DFT results

tetragonal Ra3VO5 [I4/mcm]
functional: r2SCAN+U
enthalpy of formation: -2.81 eV atom⁻¹

monoclinic Ag3ZnF7 [Cm]
functional: r2SCAN meta-GGA
enthalpy of formation: -1.58 eV atom⁻¹

Na3CrRh2Se6 [C2/m]
functional: r2SCAN meta-GGA
enthalpy of formation: -0.92 eV atom⁻¹

MgZn4Sn [F-43m]
functional: r2SCAN meta-GGA
enthalpy of formation: 0.04 eV atom⁻¹

orthorhombic BaSnS2 [Pmn21]
functional: r2SCAN+rVV10
enthalpy of formation: -1.43 eV atom⁻¹

cubic La4MgPd [F-43m]
functional: r2SCAN meta-GGA
enthalpy of formation: -0.35 eV atom⁻¹

Cs3Sn2I4Cl3 [Imm2]
functional: r2SCAN+rVV10
enthalpy of formation: -1.43 eV atom⁻¹

LaIr3Al5 [Pnma]
functional: r2SCAN meta-GGA
enthalpy of formation: -0.94 eV atom⁻¹